When gaseous Mo(CF3)F5 (name: pentafluoro(trifluoromethyl)molybdenum) is calculated with ωB97X-D3(BJ), the largest F–Mo–F bond angle is 141 °.

We ran ωB97X-D3(BJ) on gaseous Mo(tBu)F5 (name: (tert-butyl)pentafluoromolybdenum) and found that its largest F–Mo–F bond angle is 153 °.

We ran ωB97X-D3(BJ) on gaseous MoMeF4⁺ (singlet, cation of: tetrafluoro(methyl)molybdenum) (remark: a ground state's spin is unsure) and found that its largest F–Mo–F bond angle is 164 °.

We ran ωB97X-D3(BJ) on gaseous Mo(CF3)F5⁻ (doublet, anion of: pentafluoro(trifluoromethyl)molybdenum) and found that its largest F–Mo–F bond angle is 174 °.

When gaseous MoF4Cl2⁻ (doublet, anion of: dichlorotetrafluoromolybdenum) is calculated with ωB97X-D3(BJ), the largest F–Mo–F bond angle is 180 °.